DFT results

formula  symmetry  system  functional  remark  ⟨σ$_{∥}$⟩ (tension positive) [GPa]
Au$_{3}$Cu  Pm$\bar{3}$m  (111) biaxial strain, ε = +1%  DFT (PBEsol)  -  1.480
MnPt2Al  Cmmm  +1% biaxial strain in the (010) plane  rVV10  not the ground state  1.728
ordered Hf$_{0.5}$Zr$_{0.5}$IrCoIn  P$\bar{4}$m2  -2.4% biaxial strain in (001), no Poisson relaxation  DFT-LDA  -  -10.87
CdSe  P4$_{2}$/mnm  (100) biaxial strain, ε = +4.5%  r2SCAN meta-GGA  -  2.542
PNO2F6  C2/m  +2% biaxial strain in the (001) plane  r2SCAN+D3(BJ)  -  0.731
ordered Sn$_{0.25}$Si$_{0.75}$O$_{2}$  C2  (001) biaxial strain, ε = +4.5%  r2SCAN meta-GGA  -  0.989
ordered Hf$_{1.5}$Ti$_{0.5}$CS  P$\bar{3}$m1  (0001) biaxial strain, ε = -1.2%  r2SCAN meta-GGA  -  -4.780
Zr2N2O  C2/m  +3% biaxial strain in the (100) plane  r2SCAN meta-GGA  -  7.558
B2 MnNi  Pm$\bar{3}$m  (001) biaxial strain, ε = -0.5%  r2SCAN meta-GGA  -  -0.692
AlBa$_{2}$Zn  Imm2  -2.25% biaxial strain in (100), no Poisson relaxation  DFT (PBEsol)  -  -1.823
Co$_{2}$FeGa$_{4}$  I4/mmm  +2.4% biaxial strain in (001), no Poisson relaxation  DFT (PBEsol)  -  8.128
Ag$_{2}$Pd$_{3}$  P4/mmm  (001) biaxial strain, ε = +2%  HSEsol  -  2.352
CrIr$_{7}$  Fm$\bar{3}$m  (111) biaxial strain, ε = +1.5%  DFT (PBEsol)  -  11.04
ClNa  R3m  (11$\bar{2}$0) biaxial strain, ε = -1.5%  PET-OMat-S+D3(BJ) (machine-learned potential)  -  0.031
AlFe$_{3}$InSi$_{3}$  P$\bar{1}$  (001) biaxial strain, ε = -2%  r2SCAN meta-GGA  -  -7.706
GaHf$_{2}$O$_{6}$Rb  P4/mmm  (110) biaxial strain, ε = +1.5%  r2SCAN meta-GGA  -  4.761